DFT results

PBEsol ΔSCF on r2SCAN+rVV10 geometries gives a surface S atom (bonded to H and Zn, and to Hf of the adsorbate; accepting an H bond from S, donating an H bond to S; level with the adsorbate-free surface's top heavy atom) beside reacted HfCl4 (turned into Cl4H2HfS (with H2S from the slab, on S and Zn)) on zinc-blende ZnS(110), with one H2S for each top Zn, a third of them split into SH and H (coverage 0.82 per nm²) (remark: its lab check passed, but had no case like this; the surface is metastable, as it has a lower form; other products may be lower) a binding energy Eb of the sulfur 2p3/2 level with respect to the vacuum level of the surface without adsorbates (calibrated to one measured line) of 167.12 eV and a sulfur 2p3/2 core-electron binding energy shift (ΔCEBE) from the same level in the substrate of 0.64 eV.